DFT results

bare cubic TaN(100), distorted, surface Ta atom (bonded to 5 N, and to N of the adsorbate; 0.6 Å below the adsorbate-free surface's top heavy atom; one of 3 alike) beside reacted Sn(NMe2)4 (split into C6H18N3Sn (on Ta) and C2H6N (on Ta)), coverage 0.65 per nm² by r²SCAN+rVV10 (remark: the thin slab distorts; the surface is metastable, as it has a lower form; other products may be lower) -> shortest bond length Ta-N 2.16 Å, longest bond length Ta-N 2.24 Å, bond length Ta-N (to the adsorbate) 2.31 Å